First-principles data

* Sc$_{5}$Co$_{4}$Pd in P4/mmm, (101) slab, 9.1-Å-thick slab: DFT-PBEsol density of electronic states g(E) within roughly 0.2 eV on either side of the Fermi level 0.817 states/eV per atom
* Sr$_{2}$Pd in I4/mcm, (100) slab, 3.7-Å-thick slab: r2SCAN+D3(BJ)-ATM density of electronic states g(E) within roughly 0.2 eV on either side of the Fermi level 0.580 states/eV per atom
* Ba3Mg2 in P4/mmm, (101) surface, 4.2 Å film: DFT-r2SCAN density of electronic states g(E) within roughly 0.2 eV on either side of the Fermi level 1.737 states/eV per atom
* Ir$_{2}$O$_{2}$F$_{3}$ in C2/c, (001) slab, 10.8-Å-thick slab: DFT (LDA) density of electronic states g(E) within roughly 0.2 eV on either side of the Fermi level 0.611 states/eV per atom
* Zr3In in P63/mmc, (10-10) surface, 10.8 Å film: DFT-PBEsol density of electronic states g(E) within roughly 0.2 eV on either side of the Fermi level 0.969 states/eV per atom
* Mo$_{4}$Rh$_{5}$Zn in P4/mmm, (101) slab, 8.1-Å-thick slab: DFT-PBEsol density of electronic states g(E) within roughly 0.2 eV on either side of the Fermi level 0.901 states/eV per atom
* FeCo3Ni4 in R3m, (11-20) surface, 6.1 Å film: DFT-PBEsol density of electronic states g(E) within roughly 0.2 eV on either side of the Fermi level 1.278 states/eV per atom, spin polarisation near the Fermi level -68.87 %, maximum spin magnetic moment on a single atom 2.929 Bohr magnetons
* Mn$_{5}$Ge in Cmmm, (100) slab, 7.4-Å-thick slab: optPBE-vdW (remark: doubtful) density of electronic states g(E) within roughly 0.2 eV on either side of the Fermi level 1.072 states/eV per atom, spin polarisation near the Fermi level 15.13 %, maximum spin magnetic moment on a single atom 2.304 Bohr magnetons
* Y$_{5}$AuCu$_{4}$ in P4/mmm: DFT-PBEsol density of electronic states g(E) within roughly 0.2 eV on either side of the Fermi level 0.607 states/eV per atom, shear modulus (VRH average) 35.23 GPa, Young's modulus (Voigt–Reuss–Hill average) 92.23 GPa, C$_{11}$ 121.9 GPa, C$_{12}$ 58.01 GPa, C$_{13}$ 60.98 GPa
* V3Mn2Co in P4/mmm: DFT-r2SCAN (remark: doubtful) density of electronic states g(E) within roughly 0.2 eV on either side of the Fermi level 0.504 states/eV per atom, spin polarisation near the Fermi level 54.07 %, maximum spin magnetic moment on a single atom 1.362 Bohr magnetons
* BaTiBi$_{3}$ in P6$_{3}$/mmc, (10$\bar{1}$0) slab, 19.5-Å-thick slab: DFT-PBEsol density of electronic states g(E) within roughly 0.2 eV on either side of the Fermi level 0.614 states/eV per atom
* Sr$_{3}$Au$_{4}$Al$_{2}$ in C2/m, (010) slab, 9.1-Å-thick slab: r2SCAN+rVV10 density of electronic states g(E) within roughly 0.2 eV on either side of the Fermi level 0.506 states/eV per atom
* WRu4Al3 in I4/mmm: DFT-HSE06 density of electronic states g(E) within roughly 0.2 eV on either side of the Fermi level 0.205 states/eV per atom
* WPd$_{8}$ in I4/mmm, (110) slab, 11.6-Å-thick slab: SG4 density of electronic states g(E) within roughly 0.2 eV on either side of the Fermi level 0.837 states/eV per atom
* BaRh$_{2}$In$_{5}$ in Immm, (010) slab, 19.5-Å-thick slab: v2-sregTM density of electronic states g(E) within roughly 0.2 eV on either side of the Fermi level 0.547 states/eV per atom
* yttrium disilicide, (110) slab, approximately 8 Å thick: DFT-PBEsol density of electronic states g(E) within roughly 0.2 eV on either side of the Fermi level 0.442 states/eV per atom
* YScGa, (100) slab, ~8 Å thick, indexed on the ordered crystal's axes: DFT (LDA) density of electronic states g(E) within roughly 0.2 eV on either side of the Fermi level 1.071 states/eV per atom
* La$_{3}$Pt$_{3}$P$_{2}$, (001) slab, ~8 Å thick, indexed on the ordered crystal's axes: DFT-PBEsol density of electronic states g(E) within roughly 0.2 eV on either side of the Fermi level 0.657 states/eV per atom
* Au$_{8}$AgZn$_{6}$ in R$\bar{3}$, (10$\bar{1}$1) slab, 11.9-Å-thick slab: HSE12s density of electronic states g(E) within roughly 0.2 eV on either side of the Fermi level 0.244 states/eV per atom
* LaPdZnGe$_{2}$ in I$\bar{4}$m2, (100) slab, 4.2-Å-thick slab: DFT-PBEsol density of electronic states g(E) within roughly 0.2 eV on either side of the Fermi level 0.337 states/eV per atom
* CoCuAl$_{3}$ in R3m: DFT-HSE06 density of electronic states g(E) within roughly 0.2 eV on either side of the Fermi level 0.261 states/eV per atom, spin polarisation near the Fermi level -9.58 %, maximum spin magnetic moment on a single atom 1.867 Bohr magnetons
* Nb$_{3}$In in P4/mmm, (110) slab, 12.0-Å-thick slab: r2SCAN+SOC density of electronic states g(E) within roughly 0.2 eV on either side of the Fermi level 0.821 states/eV per atom
* ZrTa$_{2}$WC$_{4}$ in I$\bar{4}$m2, (100) slab, 11.2-Å-thick slab: DFT-HSE06 density of electronic states g(E) within roughly 0.2 eV on either side of the Fermi level 0.241 states/eV per atom
* Hf$_{3}$NbC$_{2}$Si$_{2}$ in P3m1, (11$\bar{2}$0) slab, 6.4-Å-thick slab: DFT-r2SCAN density of electronic states g(E) within roughly 0.2 eV on either side of the Fermi level 0.522 states/eV per atom